HSE06 predicts that Zn<sub>5</sub>CdTe<sub>5</sub>Se (Cm) has a theoretical band gap E<sub>g</sub> of 1.64 eV. PBEsol gives ZrIn2Al (I4/mmm) a mean atomic volume of 20.2 Å3/atom.